Calculations on orthorhombic K2BaHgSb2 [Pmc21] with HSE06 hybrid DFT yield a computed E_g of 0.33 eV.
With r²SCAN+rVV10, we obtain for Ga2GeAs2 [Imm2] a formation energy per atom of -0.32 eV per atom.
With r²SCAN+rVV10 with independent particles and HSE06's gap, where absorption reaches 1 per μm, we obtain for orthorhombic Li3Cu3SeS2 [Cmcm] an optical absorption edge taken at α = 1 μm⁻¹ of 2.01 eV.
Calculations on monoclinic Li2CuO3 [C2/m] with r²SCAN+U yield a V/N of 8.3 Å3/atom.
Calculations on orthorhombic lanthanum titanium oxynitride [I212121] with HSE06 hybrid DFT yield a computed minimum direct energy gap of 2.32 eV and a computed electronic band gap E_g with SOC included of 2.28 eV.
With r²SCAN+rVV10, we obtain for monoclinic Ag2HgSnTe3S [Cm] a V/N of 30.6 Å3/atom.
With r2SCAN meta-GGA, we obtain for the (100) surface of MgRhIn [Fdd2] a WF of 4.31 eV.
With HSE06 hybrid DFT, we obtain for orthorhombic Cs4CdPdTe4 [Ibam] a computed E_g of 1.60 eV.